At the N12 level, the Pd3AuSn2Sb6 (0001) surface [R-3, no. 148] (t_film = 3.8 Å) shows a density of states within about 0.2 eV of the Fermi energy of 0.427 states/eV per atom.

According to WC, a (10-11)-oriented slab of LaZn2As2 (thickness ≈ 10 Å, indices referred to the ordered cell, Mg substituted for the outermost Zn) has a workfunction of 2.54 eV.

According to r2SCAN meta-GGA, Ta_Nb in Sr2NbN3 [C2/c, no. 15] (sublattice concentration 1/4) has a substitution energy E_sub of -0.37 eV.

According to DFT (PBEsol), the (10-11) surface of Sn4Bi2P [R-3m] (7.4 Å film) (remark: doubtful) has a density of states within about 0.2 eV of the Fermi energy of 0.413 states/eV per atom.

According to DFT (PBEsol), YLu5Al2N2 [I4/mmm, no. 139] has an average volume per atom of 19.5 Å³ per atom.

According to HISS, the BaFeSi3 (100) surface [I4mm, no. 107] (t_film = 10.6 Å) has a calculated E_gap of 0.00 eV.

At the HSE12s level, FeAlSi [I4mm, no. 107] shows a density of states within about 0.4 eV of the Fermi energy of 0.199 states/eV per atom, a spin polarization near EF of 5.61 % and a largest local magnetic moment (spin contribution) of 1.799 Bohr magnetons.

At the r2SCAN meta-GGA level, Sn substituting for Sb in RbLi2SbBr6 [R-3] (1 in 4) shows a net magnetic moment of the simulation cell (spin only) of 1 Bohr magnetons and a largest local magnetic moment (spin contribution) of 0.273 Bohr magnetons.

According to DFT (PBEsol), the AgTeSe4 (110) surface [P2/c, no. 13] (t_film = 11.9 Å) has a γ_surf of 0.10 J/m².

At the HSE06 hybrid DFT level, the MnCo5 (110) surface [P4/mmm, no. 123] (t_film = 3.4 Å) shows a density of states within about 0.2 eV of the Fermi energy of 0.182 states/eV per atom, a spin polarization near EF of 19.04 % and a largest local magnetic moment (spin contribution) of 4.046 Bohr magnetons.

According to SCAN+rVV10, Si_In (site 3 of 3) in In3GaSe4 [P-1, no. 2] (sublattice concentration 1/12) (remark: doubtful: it includes the strain energy of another functional's geometry) has a substitution energy E_sub of 1.73 eV.

At the r²SCAN+SOC level, S_Se (site 2 of 8) in V9Se8 [P1, no. 1] (sublattice concentration 1/16) shows a density of states within about 0.4 eV of the Fermi energy of 0.603 states/eV per atom.